First-principles data

## beta-Ga2O3 (010) (clean surface), surface O atom (bonded to 3 Ga; level with the adsorbate-free surface's top heavy atom) beside reacted Si2Cl6 (split into Cl4Si2 (on O) and 2 × Cl (on Ga)), adsorbed at an areal density of 0.73/nm²
r2SCAN+rVV10 results
remark: the surface is metastable, as it has a lower form; other products may be lower
length of the shortest oxygen–gallium bond: 1.83 angstrom
maximum O–Ga bond length: 2.08 angstrom